DFT results

- Co at the fcc Cu Σ13 (510)[001] symmetric tilt boundary, one segregated atom for every 0.98 nm² of boundary: PBEsol (remark: the same calculation in r2SCAN missed its lab check) segregation energy from a substitutional site in bulk Cu (negative if bound) (most stable site) 0.21 eV